Task: estimate the rev-vdW-DF2 result for the band of the antisymmetric Si-Cl stretch of Cl bonded to Si (3 modes per cell) at the reacting site after the step O-SiMe3* + Si2Cl6 → O-Si(SiCl3)Cl2* + SiMe3Cl (earlier: SiMe3(NMe2) binds at O-H and loses NMe2 as HNMe2; SiCl3 = trichlorosilyl) on OH-terminated α-cristobalite SiO2(101) with 4.9 single Si-OH groups per nm² (1.6 nm² surface cell) (remark: the product may have lower forms).
Answer: mean length of the bonds involved in the stretch 2.051 Å

Task: estimate the r²SCAN+rVV10 result for the etch step *GaCl + HCl(g) → *GaCl-Cl + H (on 1 Sb) (HCl splitting its H-Cl bond; once the site has reacted with 1 HCl) on (110) face of GaSb with no preadsorbed species (cell area 1.58 nm²) (remark: its k-points omit Γ, so the gap may be too wide).
Answer: HOMO level of the slab before the etch step (E_vac = 0) -5.32 eV and lowest unoccupied level of the slab relative to the vacuum level before reaction -4.00 eV

Q: What does BEEF-vdW on rev-vdW-DF2 geometries give for an ordered monolayer of the phosphonic acid C12H24F3O3P (R-PO(OH)2 → RPO3H* + ½ H2, R = 12,12,12-trifluorododecyl) on (111) face of bare platinum (4.28 molecules per square nanometre, with 2 in the computational cell) (remark: not checked against measurements)?
A: The reaction energy per molecule relative to the uncoated surface and gas-phase molecules (negative = favorable) is -1.21 eV and the work function Φ of the uncoated substrate is 5.92 eV.

Q: What does PBE0-D3(BJ)/SMD//B3LYP-D4 give for silicon nitride Si-N scission by OH⁻ with N(CH3)4⁺ (aqueous, cluster model Si(NHSiH3)(NH2)2-NHSiH3) (associative reaction path, 1 M etchant as a preformed complex, 3 added explicit waters) (remark: this method missed its lab check)?
A: The relative Gibbs energy of the pre-reactive complex (25 °C, separated reactants as zero) is 20.9 kJ mol⁻¹, the relative Gibbs energy of TS1 (Si-O formation, 25 °C, separated reactants taken as zero) is 51.1 kJ mol⁻¹, the ΔG(INT1, adduct) at 25 °C relative to separated reactants is 24.5 kJ mol⁻¹, the free energy of the hydrogen-transfer transition state TS2 with respect to the isolated reactants at 25 °C is 51.1 kJ mol⁻¹, the relative Gibbs energy of the adduct INT2 (25 °C, separated reactants as zero) is 51.9 kJ mol⁻¹ and the Gibbs energy of the third reaction intermediate (adduct) minus the summed Gibbs energies of the individual reactants at 25 °C is 48.0 kJ mol⁻¹.

Q: What does transition-state theory on r²SCAN+rVV10 give for one NH3 molecule in borosilicate glass with four B to 15 Si (modelled as Si30B8O72) (at one cell's bottleneck, in a ring of 7 Si and 7 O atoms, centred 1.27 Å from the nearest atom of the undisturbed glass, closest contact H to O 1.86 Å) (remark: not checked against measurements; the glass is a bond-switching model; may hold only below about 10^-2 Pa; a lower path may be missing; uncertain by an order of magnitude or more; a real film may be far more permeable)?
A: The decadic logarithm of the gas permeability coefficient in mol·m⁻¹·s⁻¹·Pa⁻¹ for that cell at infinite dilution and 25 °C is -28.6.

Task: estimate the RPBE//rev-vdW-DF2 result for IrCl3* on CH3-precovered Ir(111), 7.8 CH3 nm⁻² (supercell area of 1.03 nm²) (remark: the same calculation in rev-vdW-DF2 missed its lab check on clean surfaces; it may split as it lands).
Answer: ΔE_ads relative to the clean surface (positive = weaker adsorption) 3.59 eV

Task: estimate the r2SCAN meta-GGA result for In on the Ti site in TiC in Fm-3m (chemical-potential range limited by precipitation of the pure elements or by vacancies forming spontaneously, without other compounds as competing phases) (remark: not checked against measurements).
Answer: dissolution energy of In from bulk In (Ti-rich) 5.65 eV and dissolution energy of In from bulk In (C-rich) 4.85 eV

Q: What does PBE0-D3(BJ)//ωB97X-D3(BJ) give for TaH3I2 + H2 → TaH4I + HI (gas-phase protonolysis) (remark: the same calculation in ωB97M-V missed its lab check on transition metals' reaction enthalpies)?
A: The molar reaction enthalpy ΔrH at T = 298 K is 182.2 kJ mol⁻¹.

Task: estimate the r2SCAN meta-GGA result for a Zn atom (bonded to 4 O at 1.91 to 2.05 Å) in amorphous phase of In-Ga-Zn-O with 2:1:2 cation stoichiometry (pristine, quenched model 7) (remark: such values missed their lab check; a learned potential made the glass).
Answer: QCC C_Q for Zn-67 -20.5 MHz and electric field gradient asymmetry parameter 0.40

Task: estimate the r²SCAN with a full core hole result for an O atom (of a hydroxyl; neighbours In at 2.23 Å (which has 6 O), In at 2.24 Å (6 O), Zn at 2.34 Å (6 O); H at 0.974 Å; 0.97 Å from the defect) at interstitial H (charge +1; as a hydroxyl; nearest metals In at 2.4 Å, Zn at 2.5 Å, Zn at 2.6 Å, In at 2.6 Å and In at 2.6 Å) in amorphous phase of In-Ga-Zn-O with 3:1:1 cation stoichiometry (remark: such values missed their lab check; a learned potential made the glass).
Answer: O K-edge NEXAFS onset shift referenced to the same atom without the defect 1.74 eV and change in oxygen K-edge X-ray absorption centroid energy from that of the same atom without the defect 0.85 eV

Q: What does ωB97M-V/C-PCM//B3LYP-D4 give for In–N bond cleavage in In(OH)2(H2O)-NHIn(OH)2(H2O) (a cluster model of InN) by F⁻ in aqueous solution (extra explicit waters: 3, etchant: 1 M, path: new group binds to the metal first) (remark: this method missed its lab check; the change with temperature is unreliable; the metal has fewer neighbors than in many solids, so may react far more easily than its film; the metal may hold too few waters; ωB97M-V's barriers on metals are below measured ones; forms with a further bridge, which can be much lower, were left out)?
A: The log10 k (Eyring, per bond, k in s⁻¹, 80 °C, 1 M etchant) is 4.3.

Q: What does PBEsol on HSE06 geometries give for W on the Al site in AlN (charge -1, spin 2, about Cs symmetry, nucleus: W with 4 N at 2.03 to 2.17 Å, part of the defect and with the most spin) (remark: sensitive to the k-mesh)?
A: The Voronoi spin population of the atom is 2.292 electrons.